Simulation summary

| Crystal | Space group | System | Theory | Remark | Result |
|---|---|---|---|---|---|
| monolayer WSe2 | - | one impact of a neutral 5 eV H atom, incident along the normal, on a line that passes 0.51 Å from Se at the top and 1.48 Å from W 1.7 Å below the top, slab at 0 K, depths below the host's highest atom, negative above it | r2SCAN molecular dynamics | one trajectory, not a mean | ΔPE at 11.4 fs -0.04 eV; ΔPE at 13.5 fs -0.12 eV; ΔPE at 17.6 fs 0.02 eV; ΔPE at 21.7 fs -0.06 eV; ΔPE at 25.8 fs -0.01 eV; ΔPE at 29.9 fs 0.04 eV |
| rock-salt MgO | - | Au-on-Mg substitution, charge +3, atom: Au with 6 O at 2.02 Å, part of the defect | DFT-r2SCAN | - | ground-state Bader charge of Au 1.50 e |
| RuTi | Pm-3m | N trapped at a vacancy of Ti, N next to 1 Ru and 4 Ti, one Ru atom moved from its own site to a site of Ti, including the vacancy's formation, N taken from NH3 with release of H2, removed Ti referred to the pure element | r2SCAN+rVV10 on rescaled r2SCAN geometries | not checked against measurements | heat of solution without zero-point correction 4.21 eV; ZPE-corrected solution energy (ZPE from r2SCAN) 3.80 eV |
| the aqueous cleavage of the Si-N bond of Si(NH2)2(OH)-NHSiH3 (a cluster model of silicon nitride) by HF2⁻ | - | no further explicit waters, etchant at 1 mol/L, an alternative to the lowest path found, associative path | ωB97M-V/SMD//B3LYP-D4 | this method missed its lab check; with so few waters the barrier may be far off; ωB97M-V's Si-N barriers are far below those from measured etch rates | activation free energy at 25 °C (largest rise from the reactants or any earlier minimum) 91.1 kJ mol⁻¹ |
| θ-Al2O3 | C2/m | F-on-O substitution, on the O site with 3 Al neighbours at a mean 1.79 Å, net spin 0 μB at charge +1 and 1 μB at charge 0, in a metastable form at charge +1 | DFT-HSE06 | one charge is never the lowest (negative U); such barriers missed their lab check, and real ones can be far lower | classical activation energy for hole capture at charge 0, from the CC diagram 1.52 eV |
| hexagonal Os | P6_3/mmc | Ca at a substitutional site | DFT-r2SCAN | - | net Bader charge of calcium 1.15 e; atomic magnetic moment of calcium 0 μB; V_rel 6.8 Å³; shortest Ca-Os interatomic distance 2.76 Å |
| reaction MoH2(Cp)* → MoH(Cp)* + H* on Mo/Si-terminated tetragonal MoSi2(110) | - | - | optB88-vdW//rev-vdW-DF2 | this method puts whole depositions too far uphill | reaction energy for separately adsorbed reactants and products -0.17 eV |
| atomic H coadsorbed with a pre-existing Ni adlayer (15.6 atoms nm⁻²) on Si-terminated NiSi2(111) | - | 1.15 nm² cell | r2SCAN+rVV10//rev-vdW-DF2 | the same calculation in rev-vdW-DF2 missed its lab check on clean surfaces | formation energy E_f with respect to gaseous H2 -0.08 eV; change in adsorbate binding energy from the clean surface (positive = weakened, negative = strengthened) 0.34 eV |
| rutile GeO2 | P4_2/mnm | Tc-on-Ge substitution, charge 0, spin 3/2, about D2h symmetry, nucleus: O with 3 Ge at 1.88 to 1.91 Å, 3.93 Å from the atom with the most spin, mean of 8 alike | PBEsol on HSE06 geometries | - | ¹⁷O isotropic hyperfine coupling constant -0.95 MHz; anisotropic part b of the ¹⁷O hyperfine interaction (A∥ = a_iso + 2b) -0.30 MHz; oxygen-17 quadrupole coupling constant (QCC) 7.78 MHz; spin density integrated over the atom's Voronoi cell 0.003 electrons |
| orthorhombic HfO2 | Pca2_1 | Y-on-Hf substitution paired with a La-on-Hf substitution, charge -1, spin 1/2, about C1 symmetry, nucleus: Hf with 7 O at 2.03 to 2.27 Å, 2.06 Å from the atom with the most spin | PBEsol on HSE06 geometries | this charge is never the stable one; the electron may be partly the host's own | spin density integrated over the atom's Voronoi cell -0.010 electrons |
| the aqueous cleavage of the In-P bond of In(OH)2(H2O)-PH2 (a cluster model of InP) by acid hydrolysis with H3O⁺ | - | no further explicit waters, etchant at 1 mol/L, hydrolysis | PBE0-D3(BJ)/SMD//B3LYP-D4 | this method missed its lab check; the change with temperature is unreliable; the metal has fewer neighbors than in many solids, so may react far more easily than its film; the metal may hold too few waters; with so few waters the barrier may be far off; ωB97M-V's barriers on metals are below measured ones | lg(k/s⁻¹) per bond from Eyring theory at 80 °C and c(etchant) = 1 mol/L -1.7; lg(k/s⁻¹) per bond from Eyring theory at 160 °C and c(etchant) = 1 mol/L 0.7 |
| cubic AlSb | F-43m | S_Sb at the Sb core of the 30° Shockley partial dislocation, Burgers vector 1/6⟨112⟩, line along ⟨110⟩, glide plane (111), core structure: glide set, with its core atoms paired along the line, one defect per 17.5 Å of line | HSE06 on r2SCAN geometries | the same calculation in r2SCAN missed its lab check in Si; includes the potential of a charged line, which depends on the cell | dislocation binding energy for a Fermi level 0.14 eV above the valence band maximum, positive if attractive 0.27 eV; dislocation binding energy for a Fermi level 1.01 eV above the valence band maximum, positive if attractive 1.73 eV |
| orthorhombic Cu3Al | Pmmn | Cu vacancy defect paired with interstitial C, vacancy on the 4e Cu site, with the a axis shorter than b | r2SCAN + defect scattering theory | not checked against measurements | direction-averaged residual resistivity per atomic percent in the dilute limit 12.9 μΩ cm per at.%; a-axis residual resistivity per atomic percent in the dilute limit 10.4 μΩ cm per at.%; b-axis residual resistivity per atomic percent in the dilute limit 14.8 μΩ cm per at.%; Δρ_0,c per at.% in the dilute limit 13.5 μΩ cm per at.% |
| hexagonal TaSi2 | P6_222 | Sb diffusion via vacancies, on Si's site, paired with a vacancy of Si | DFT-r2SCAN | not checked against measurements | E_b(solute–vacancy), with E_b > 0 for attraction 0.74 eV |
| wurtzite AlN | - | Y-on-Al substitution paired with a Ge-on-Al substitution, charge 0, spin 1/2, about C1 symmetry, nucleus: N with 3 Al at 1.87 to 1.92 Å and 1 Ge at 1.95 Å, 1.95 Å from the atom with the most spin | DFT-HSE06 | this charge is never the stable one | smallest-magnitude principal value of the ¹⁴N hyperfine tensor 57.2 MHz; intermediate-magnitude principal value of the ¹⁴N hyperfine tensor 57.3 MHz; ¹⁴N hyperfine A-tensor eigenvalue with the largest absolute value 74.0 MHz; core-polarization contribution to the ¹⁴N isotropic hyperfine coupling constant -4.56 MHz |
| wurtzite ZnO | - | interstitial H paired with a Zn vacancy defect, net spin 1 μB at charge 0 and 0 μB at charge -1 | DD-r2SCAN | such values missed their lab check | PL FWHM (0 K, electron capture, initial charge 0) 0.46 eV |
| pristine NiAl(110) | - | ordered monolayer of the carboxylic acid C7HF5O2 (R-COOH → RCOO* + ½ H2, R = pentafluorophenyl), 3.46 molecules per nm², 2 per cell | rev-vdW-DF2 | this kind of calculation missed its lab check; such changes were mostly too negative | change in work function after coating (Δφ) -0.30 eV |
| tungstenite (WS2) | P6_3/mmc | S vacancy defect paired with a C-on-S substitution, 2H polytype, at the measured lattice, charge 0, C3v symmetry | DFT-PBEsol | - | average C–W bond length over 3 bonds to the defect C 1.971 Å |
| bixbyite In2O3 | - | Zn-on-In substitution paired with a F-on-O substitution, charge +1, spin 1/2, on the In site with 6 O at a mean 2.19 Å, about C1 symmetry, nucleus: Zn with 5 O at 2.04 to 2.12 Å, part of the defect, 2.06 Å from the atom with the most spin | DD-PBE0 on HSE06 geometries | - | ⁶⁷Zn quadrupolar coupling constant C_Q 16.5 MHz; spin density integrated over the atom's Voronoi cell 0.016 electrons |
| amorphous Ga-Zn oxide (Ga:Zn = 1:1) | - | O atom (bonded to 2 Ga and 2 Zn at 1.85 to 2.40 Å), defect-free, quenched sample 5 | LAK on r2SCAN geometries | such values missed their lab check; a learned potential made the glass; the sign means little, as η is near 1 | ¹⁷O QCC (C_Q) 3.77 MHz |
| hydroxylated anatase TiO2(001), with 4.7 terminal OH per nm² | - | F atom (bonded to Ti of the surface; one of 2 alike) of reacted NF3 (split into NO (with O from the slab, with no bond to the surface) and 3 × F (on Ti)), coverage 0.78 per nm² | HSE06 ΔSCF on r2SCAN+rVV10 geometries | not checked against measurements; the real surface's full reconstruction is left out; other products may be lower | F 1s core-level shift (CLS) from the line of F bound to N in gas-phase NF3 -4.82 eV |
| the first intermediate in the aqueous cleavage of the Si-N bond of Si(NHSiH3)F2-NHSiH3 (a cluster model of silicon nitride) by H2F3⁻ | - | 3 further explicit waters, etchant at 1 mol/L, associative path; at this point: adduct | ωB97M-V/SMD//B3LYP-D4 | - | Si-N Wiberg bond order (bond to the leaving group) 0.72; IAO-derived charge of the silicon center 1.90 e; partial charge on the leaving nitrogen from intrinsic atomic orbital analysis -1.18 e |
| In-Zn-O in the amorphous phase (In:Zn at. ratio 1:2) | - | In atom (neighbours O at 2.04, 2.09, 2.09, 2.21 and 2.26 Å; nearest metal Zn at 2.94 Å; 2.78 Å from the defect) at interstitial H (charge +1; as a hydroxyl; nearest metals Zn at 2.3 Å, Zn at 2.4 Å, Zn at 2.5 Å, In at 2.6 Å and Zn at 2.7 Å) | HSE06 ΔSCF on r2SCAN geometries | not checked against measurements; a learned potential made the glass; includes a lasting rearrangement of the glass; without the cell's charged background, about 0.2 eV higher per unit of positive charge | E_B(In 3d) − ⟨E_B(In 3d, defect-free film)⟩ 0.17 eV |
| (110)-oriented MgF2 surface | - | ligand transfer F* + Al(C2H5)3 → C2H5* + AlF(C2H5)2, which hands C2H5 to a top Mg atom (originally bonded to 5 F), 1.58 nm² cell | r2SCAN+rVV10 | - | carbon-magnesium distance in the transition-state geometry, for the bond that forms 2.21 Å; aluminum-fluorine distance in the transition-state geometry, for the bond that forms 1.89 Å; Al-C separation at the saddle point (bond broken in the reaction) 2.77 Å; F-Mg distance at the transition state, a bond that the reaction breaks, shorter of two 1.98 Å; r‡(F-Mg), longer of two cleaved bonds 2.10 Å; lower bound on the imaginary frequency of the transition state 129 cm⁻¹ |
| a single Zn adatom on bare TiC(100) | - | - | RPBE | the same calculation in r2SCAN+rVV10 missed its lab check on barriers; the search for paths was incomplete | minimum activation energy for surface diffusion by hopping 0.040 eV |
| F-covered monoclinic ZrO2(-111), 18.0 F atoms/nm² | - | reaction Zr(OiPr)4* → Zr vacancy + Zr(OiPr)4(g) at a top Zr atom (originally bonded to 6 F; already out on the surface, 6.4 Å from its lattice site), in a rebuilt form of the surface, 1.33 nm² cell | ωB97M-V//r2SCAN+rVV10 | not checked against measurements; includes a rearrangement of the surface; the surface has many rebuilt forms, and lower ones may exist; the surface is metastable, as it has a lower form | etch product desorption energy 4.33 eV |
| In-Ga-O in the amorphous phase (In:Ga at. ratio 1:5) | - | O atom (bonded to 3 Ga at 1.83 to 1.96 Å), defect-free, quenched sample 6 | LAK on r2SCAN geometries | such values missed their lab check; a learned potential made the glass | ¹⁷O QCC (C_Q) 5.71 MHz |
| Ga-Zn-O in the amorphous phase (Ga:Zn at. ratio 5:1) | - | O atom (bonded to 2 Ga and 1 Zn; 3.64 Å from the defect) at an O vacancy (charge +2; the missing O was bonded to 3 Ga; nearest metals Ga at 1.6 Å, Ga at 2.2 Å, Ga at 2.6 Å, Ga at 3.3 Å and Ga at 3.4 Å) | LAK on r2SCAN geometries | such values missed their lab check; a learned potential made the glass; includes a lasting rearrangement of the glass | ¹⁷O QCC (C_Q) 4.73 MHz |
| gas-phase ligand exchange Cu(P(CH3)3)(acac) + BH3 → CuH(P(CH3)3) + BH2OC(CH3)(CHC(CH3)(O)) | - | acac: acetylacetonate | transition-state theory with Eckart tunneling on PW6B95-D3(BJ)//ωB97X-D3(BJ) | not checked against measurements | log10 k at 100 °C (high-pressure limit, k in cm³ molecule⁻¹ s⁻¹) -15.9; log10 k at 200 °C (high-pressure limit, k in cm³ molecule⁻¹ s⁻¹) -15.5; log10 k at 300 °C (high-pressure limit, k in cm³ molecule⁻¹ s⁻¹) -15.2; log10 k at 400 °C (high-pressure limit, k in cm³ molecule⁻¹ s⁻¹) -15.0 |
| an O vacancy with added H near the interface of amorphous Al2O3 on β-Ga2O3(-201) | - | 3.1 Å into the amorphous Al2O3 from interface 1 | DFT-HSE06 | one site in one model; shallow levels aren't counted; the passivant doesn't stay bonded at the defect; includes a wider rearrangement of the stack; its depth differs with its charge | ground-state charge q at the p-type limit (E_F = VBM) of β-Ga2O3 3 e; thermodynamically stable charge state with Fermi level at the conduction band edge of β-Ga2O3 1 e |
| cubic ZnS (F-43m) doped with In on 3.12% of the Zn sites (8.0×10²⁰ cm⁻³) | - | periodic array of neutral dopants, at the undoped r2SCAN lattice, no spin-orbit coupling | TASK on r2SCAN geometries | not checked against measurements | mag. moment/dopant 1 μB; magnetic moment of the indium atom 0.21 μB; spin moment on the atoms adjacent to In 0.36 μB |
| gaseous SiCl2I | - | name: dichloroiodosilyl radical | binary-encounter-Bethe (BEB) theory on G0W0 levels//ωB97X-D3(BJ) | this method missed its lab check | total electron ionization (EI) cross-section maximum 15.3 Å² |